Q: What does DFT (r2SCAN) give for N on O's site near the interface of amorphous Al2O3 on amorphous InGaZnO4 (6.5 Å into the amorphous InGaZnO4 from interface 1) (remark: one site in one model; one charge is only metastable; the glass itself may hold the carrier; includes a wider rearrangement of the stack; its depth differs with its charge; the same calculation in HSE06 missed its lab check)?
A: The transition level above valence band of amorphous InGaZnO4 (+2/+1) is 1.58 eV and the transition level above valence band of amorphous InGaZnO4 (+1/0) is 1.93 eV.

Task: estimate the HISS result for an O vacancy with added S near the interface of amorphous SiO2 on amorphous InGaZnO4 (model 2) (0.4 Å into the amorphous SiO2 from interface 1) (remark: one site in one model; includes a wider rearrangement of the stack; the same calculation in HSE06 missed its lab check).
Answer: transition level above valence band of amorphous InGaZnO4 (+3/0) 1.59 eV and transition level above valence band of amorphous InGaZnO4 (+2/0) 1.54 eV